Formula & Space group & Theory & Result \\
\hline
trigonal Hf6N2O & #162 & MACE-MPA-0 (machine-learned potential) & shear modulus (Hill average) 98.02 GPa; Young's modulus (Hill average) 253.4 GPa; elastic constant C11 350.9 GPa; elastic constant C12 139.5 GPa; elastic constant C13 134.0 GPa; elastic constant C33 318.7 GPa \\
rhombohedral CsSr2O6I & #148 & DFT (PBEsol) & shear modulus (Hill average) 25.84 GPa; Young's modulus (Hill average) 66.95 GPa; elastic constant C11 110.2 GPa; elastic constant C12 50.85 GPa; elastic constant C13 21.75 GPa \\